First-principles data

With DFT-r2SCAN, we obtain for a Zn dopant on an In site paired with a Zr dopant on an In site (ZnIn–ZrIn) in c-diindium trioxide (defect charge 0, sites: In (6 × O at 2.18 Å) and In (6 × O at 2.13–2.23 Å)) (remark: such values missed their lab check, which had only other elements) an initial-state chemical shift of the indium 3d binding energy for one atom 2.9 Å from the centre of the defect, referenced to the perfect lattice of -0.02 eV, an initial-state In 3d core-level binding-energy shift relative to the perfect crystal, averaged over 2 atoms 4.3 Å from the defect center of -0.14 eV and an initial-state chemical shift of the indium 3d binding energy for one atom 4.9 Å from the centre of the defect, referenced to the perfect lattice of -0.17 eV.